Calculated properties

[WC] Y3NiAg2 (P4/mmm) (remark: doubtful: it includes the strain energy of another functional's geometry): E_f = -0.35 eV per atom
[LDA] TiZrN2 (P-6m2): E_f = -2.06 eV per atom
[r2SCAN+D3(BJ)] Ca4Sr2Te5Se (C2/m) (remark: doubtful: it includes the strain energy of another functional's geometry): E_f = -2.03 eV per atom
[HSE06] GaNiY (P-6m2) (remark: doubtful: it includes the strain energy of another functional's geometry): E_f = -0.63 eV per atom